At the r2SCAN level, a struck Al lattice atom in hexagonal aluminium nitride (space group P6₃mc) (wurtzite phase, 97.2 eV PKA bonded to 4 N, 192 atoms, T = 0 K, launched ~3° off [101̄0] and 59° off the vector to a bonded neighbor, aimed to miss the N atom 3.6 Å ahead by 0.5 Å, one MD run) (remark: not checked against measurements) shows a stored energy E_stored of the displacement damage after structural relaxation of 11.48 eV.

At the HSE06 on r²SCAN geometries level, a struck W lattice atom in tungsten(IV) sulfide (2H phase, CN = 6 (S), 150-atom supercell, T = 0 K, r2SCAN+rVV10 lattice parameters, v₀ ∥ [-1 0.52 0.48 0.11], 36° from a bond axis, miss distance 0.9 Å to the W atom 3.0 Å ahead, single MD trajectory, 35.7 eV PKA) (remark: not checked against measurements; run without spin, though a magnetic state lies lower) shows a stored energy E_stored of the displacement damage after structural relaxation of 9.10 eV.

At the HSE06 on r²SCAN geometries level, a struck C lattice atom in hexagonal carborundum (space group P6₃mc) (4H polytype, single trajectory of a 97.2 eV PKA on one of the inequivalent sites, coordinated by 4 Si, 192-atom supercell at 0 K, recoil direction about 3° from [0001̄] and 3° from the direction to a bonded neighbor, impact parameter 0.1 Å with the Si atom 1.9 Å ahead) (remark: not checked against measurements; run without spin, though a magnetic state lies lower) shows a stored energy E_stored of the displacement damage after structural relaxation of 17.89 eV.

At the r²SCAN molecular dynamics level, a struck N lattice atom in disilicon dinitride oxide (sinoite structure, c < b < a, PKA bonded to 3 Si, 200-atom supercell, 0 K, recoil along [0.24 -0.08 -1], 35° from the direction to a bonded neighbor, impact parameter 1.0 Å with the Si atom 1.4 Å ahead) (remark: not checked against measurements) shows a stored energy E_stored of the relaxed displacement damage from a primary knock-on atom of 20.6 eV of 2.23 eV, a stored energy E_stored of the relaxed displacement damage from a primary knock-on atom of 22.6 eV of 2.23 eV and a stored energy E_stored of the relaxed displacement damage from a primary knock-on atom of 24.8 eV of 10.51 eV.

According to RPBE on r²SCAN geometries, a struck O lattice atom in indium gallium zinc oxide (layered, Ga/Zn-ordered, axes b < a < c, PKA bonded to 1 Ga and 3 In, 182-atom supercell, 0 K, recoil ~3° off [1̄00], 28° from the closest bond direction, impact parameter 1.1 Å to the In atom 2.0 Å ahead, single trajectory, recoil energy 22.6 eV) (remark: not checked against measurements; may depend on the k-points and the cell's size) has a stored energy E_stored of the displacement damage after structural relaxation of 5.32 eV.

At the r2SCAN level, a struck Hf lattice atom in hafnium(IV) oxide (m-phase baddeleyite, axes a < b < c, monoclinic angle 99°, bound to 7 O, 192-atom cell, 0 K, struck atom sent about 3° off [010], 38° away from pointing at a bonded neighbour, impact parameter 1.3 Å relative to the O atom 1.6 Å in front, one simulation at a recoil energy of 42.8 eV) (remark: not checked against measurements) shows a stored energy E_stored of the displacement damage after structural relaxation of 12.84 eV.

At the RPBE on r²SCAN geometries level, a struck Ga lattice atom in InGaAs₂ (CuAu-type ordered zinc blende, 4-fold As coordination, 144-atom cell, T = 0 K, PKA direction [0.79 -1 -0.08] at 30° to the closest bond, passing 0.6 Å from the Ga atom 4.1 Å ahead, one MD run, PKA energy 13.1 eV) (remark: not checked against measurements) shows a stored energy E_stored of the displacement damage after structural relaxation of 3.88 eV.

At the RPBE on r²SCAN geometries level, a recoiling B atom in BN (space group F-43m) (bonded to 4 N, 184-atom cell at 0 K, kicked along [-1 1 0.2], 43° from pointing at a bonded neighbour, on a line that passes 0.3 Å from the B atom 2.5 Å ahead, one trajectory after a recoil of 117 eV) (remark: not checked against measurements) shows a stored energy E_stored of the displacement damage after structural relaxation of 29.77 eV.

At the r²SCAN molecular dynamics level, a struck Ga lattice atom in cubic gallium(III) antimonide (space group F4̄3m) (PKA coordinated by 4 Sb, 144-atom supercell, 0 K, recoil direction [-1 -0.72 0.65], 11° from the direction to a bonded neighbor, impact parameter 0.5 Å with the Sb atom 2.6 Å ahead) (remark: not checked against measurements) shows a stored energy E_stored of the relaxed displacement damage from a primary knock-on atom of 15.7 eV of 5.91 eV and a stored energy E_stored of the relaxed displacement damage from a primary knock-on atom of 17.2 eV of 5.91 eV.

According to r²SCAN molecular dynamics, a struck Ga lattice atom in hexagonal gallium mononitride (space group P6₃mc) (wurtzite, PKA bonded to 4 N, 192-atom supercell at 0 K, recoil along [-0.52 1 -0.48 0.13], 41° from the nearest bond direction, impact parameter 0.5 Å to the Ga atom 3.2 Å ahead) (remark: not checked against measurements) has a stored energy E_stored of the relaxed displacement damage from a primary knock-on atom of 46.9 eV of 15.82 eV and a stored energy E_stored of the relaxed displacement damage from a primary knock-on atom of 51.4 eV of 8.26 eV.

At the r2SCAN level, a struck Ga lattice atom in cubic gallium monophosphide (space group F4̄3m) (PKA bonded to 4 P, 144-atom supercell, T = 0 K, recoil about 3° off [111] and 3° from the direction to a bonded neighbor, impact parameter 0.1 Å with the P atom 2.4 Å ahead, single trajectory at a PKA energy of 14.3 eV) (remark: not checked against measurements) shows a stored energy E_stored of the displacement damage after structural relaxation of 7.16 eV.